First-principles data

SnSSe, sheet, -1.5% uniaxial strain in its plane, at right angles to a shortest lattice vector
functional: vdW-DF2
energy difference ΔE with respect to the unstrained lattice: 1.585 meV atom⁻¹
uniaxial stress (tension positive): -0.751 N/m

ordered Si1.5Sn0.5C (P3m1, no. 156), at 4 GPa
functional: DFT-LDA
remark: doubtful: the k-mesh, or the interpolation on it, may be too coarse
electronic density of states near the Fermi level (within about 0.2 eV): 0.301 states/eV per atom

Hf2MnCo (I4mm, no. 107)
functional: SevenNet-l3i5 (machine-learned potential)
V/N: 15.7 Å³/atom

KMgLaTeO6 (F-43m)
functional: r2SCAN meta-GGA
calculated band gap: 3.38 eV

ordered Ge0.625Si0.375 (P3m1, no. 156), at 1 GPa
functional: DFT (PBE)
relative volume variation: -1.352 %

Sn4SiGe5 (Imm2), +3% uniaxial strain along [010]
functional: r2SCAN meta-GGA
V/N: 27.7 Å³/atom

FeTeS (P21/c, no. 14), -1% uniaxial strain along [010]
functional: DFT (PBE)
remark: doubtful
electronic density of states near the Fermi level (within about 0.4 eV): 0.521 states/eV per atom

TiSiC2 (P3m1, no. 156)
functional: SCAN
remark: doubtful: it includes the strain energy of another functional's geometry
formation energy per atom: 0.27 eV/atom